DFT results

formula  symmetry  system  method  CBM depth below vacuum [eV]  measured
theta-Al2O3  C2/m  (100) surface, 5.8 Å film  PBE  2.81  Al2O3 (phase not stated): electron affinity = 1.92 eV
molybdic anhydride-II  -  ultrathin sheet, 2L  HSE06@PBE  6.30  MoO3 (Pnma): electron affinity = 6.4 eV
alpha-germanium  -  (110) facet, H-capped slab of thickness 6.1 Å  PBE  3.54  -
GaInSb2  P3m1  (11-20) surface, 4.5 Å film  PBE  3.71  -
tetragonal Ge$_{2}$CO$_{2}$  #119  ultrathin sheet, 5L  r2SCAN+D3(BJ)  5.91  -
trigonal ScCu$_{2}$GaO$_{4}$  #164  (11-20) facet, film 4.6 angstroms in thickness  r2SCAN+D3(BJ)  3.24  -
tetragonal Pb$_{4}$SnS$_{3}$Te$_{2}$  #107  (010) facet, film 9.3 angstroms in thickness  r2SCAN  3.53  -
Sb4S3Te3  -  neutral S vacancy (3-fold site) in a sheet, 20-atom cell  PBE+D3(BJ)  4.50  -